[HSE06] tetragonal Cr2 Gd1 Na1 O8 (I-4m2): theoretical electronic band gap = 3.51 eV